Simulation summary

According to r2SCAN+rVV10, the (001) Ge4Se3S surface (space group #2) (Ge-terminated, with Ge and 2 Se beneath) has an E_cleav of 31.4 meV/Å^2 and a direction-averaged surface stress (tensile positive) of 0.0 N/m.
At the r2SCAN+rVV10 level, the (0001) 2H-niobium disulphide surface (space group #194) (S-terminated, with Nb beneath) shows an E_cleav of 24.5 meV/Å^2 and a direction-averaged surface stress (tensile positive) of 0.0 N/m.
According to r2SCAN+rVV10, the (001) ZrSe2S surface (space group #11) (terminated by 2 Se, with Zr beneath) has an E_cleav of 22.1 meV/Å^2 and a direction-averaged surface stress (tensile positive) of 0.0 N/m.
At the r2SCAN+rVV10 level, the (0001) surface of 1T-NiTe2 (space group P-3m1) (ending in Te over Ni) shows an E_cleav of 40.2 meV/Å^2 and a direction-averaged surface stress (tensile positive) of 0.9 N/m.
According to r2SCAN+rVV10, the (010) AlInS3 surface (space group #36) (S-terminated, with S and Al beneath) has an E_cleav of 16.6 meV/Å^2 and a direction-averaged surface stress (tensile positive) of 0.0 N/m.
At the r2SCAN+rVV10 level, the (100) RhPtTe4 surface (space group #10) (terminated by 2 Te, with PtRh beneath) shows an E_cleav of 45.4 meV/Å^2 and a direction-averaged surface stress (tensile positive) of 0.9 N/m.
According to r2SCAN+U+rVV10, the (001) surface of MnMoTeO6 (space group P21212) (ending in 2 O over Mo) has an E_cleav of 34.7 meV/Å^2 and a direction-averaged surface stress (tensile positive) of 0.1 N/m.
According to r2SCAN+rVV10, the (010) tin(II) sulfide surface (space group #36) (Sn-terminated, with S beneath) has an E_cleav of 32.2 meV/Å^2 and a direction-averaged surface stress (tensile positive) of 0.0 N/m.